Crystal, Symmetry, Method, DOS(E_F) [per eV per atom]
Zr3Nb2Ir3, P63/mcm, r2SCAN meta-GGA, 0.85
rhombohedral Pd3AuBi8, R-3, r2SCAN+rVV10, 0.39
monoclinic Sc6InP2S3, C2/m, r2SCAN meta-GGA, 0.34
tetragonal La2YAl, P4mm, r2SCAN meta-GGA, 0.72
rhombohedral Ag2InGa, R3m, r2SCAN meta-GGA, 0.33
orthorhombic Mg6Ag5Au, Cmmm, r2SCAN meta-GGA, 0.26
tetragonal PbTe3, I4/mmm, r2SCAN+rVV10, 0.40
cubic Ni7Rh, Fm-3m, r2SCAN meta-GGA, 1.19
monoclinic Sn3P4, C2/m, r2SCAN meta-GGA, 0.27
monoclinic Mg6Ag5Ge, P2/m, r2SCAN meta-GGA, 0.31
La3Cu2Zn2P4, P-3m1, r2SCAN meta-GGA, 0.66
trigonal SrAgAu2Ga2, P-3m1, r2SCAN meta-GGA, 0.34
monoclinic La6Rh2C, P21/c, r2SCAN meta-GGA, 1.04
orthorhombic Fr2PtSb, Amm2, r2SCAN+rVV10, 0.27
orthorhombic YZn2, Imma, r2SCAN meta-GGA, 0.52
cubic CuPd2O4, Fd-3m, r2SCAN+U, 0.47
monoclinic MnRh2Pt3, C2/c, r2SCAN meta-GGA, 1.05
trigonal AcCrOsO6, P312, r2SCAN+U, 0.079
monoclinic RbAgHgCl5, C2/c, r2SCAN+rVV10, 0.074
Ti6VBi, Amm2, r2SCAN meta-GGA, 0.64
LaCu3Ti4O12, Im-3, r2SCAN+U, 0.30
monoclinic Hg3TeSe2, Cc, r2SCAN+rVV10, 0.006
Ag5In3, C2/c, r2SCAN meta-GGA, 0.29
tetragonal Sc5Mg4Zn, P4/mmm, r2SCAN meta-GGA, 0.90
orthorhombic Y2Cu3In5, Ibam, r2SCAN meta-GGA, 0.37
ZrTiAu6, C2/m, r2SCAN meta-GGA, 0.46
triclinic KCu2PdBr8, P-1, r2SCAN+U+rVV10, 0.32
trigonal SrMg2CoH8, P-3m1, r2SCAN meta-GGA, 0.13
rhombohedral CaHf4Se8, R-3m, r2SCAN+rVV10, 0.31
monoclinic TiTaSe4, C2/m, r2SCAN+rVV10, 0.38
Ca2PtCu2, Immm, r2SCAN meta-GGA, 0.45
monoclinic Sr2PdP3, P21/c, r2SCAN meta-GGA, 0.42